{"formula": "Zr3Si5/Si (1/3 Al in plane 1, doping 3 × 10²⁰ cm⁻³)", "xc": "DFT-PBEsol", "work of separation [J m⁻²]": 2.67, "depth of the Fermi level EF inside the slab's energy bands [eV]": 0.00}
{"formula": "WC gate on 2.8 nm of HfO2 over 0.4 nm of interfacial SiO2", "xc": "PBEsol rigid separation", "work of separation [J m⁻²]": 2.51}
{"formula": "CoSi2–Si junction (type B, boron fraction 1/3 in atomic layer 0, doping density N = 1.5 × 10²⁰ cm⁻³)", "xc": "PBE", "work of separation [J m⁻²]": 2.88, "depth of the Fermi level EF inside the slab's energy bands [eV]": 0.00, "log₁₀ of the contact resistivity for n-type doping [Ω cm²]": -8.30, "log10 of the p-type contact resistance-area product [Ω cm²]": -8.80}
{"formula": "NiSi2 on Si, type A, Pt first, 1/3 Sb in plane 0, doped to 3 × 10²⁰ cm⁻³", "xc": "DFT-PBE", "work of separation [J m⁻²]": 2.15}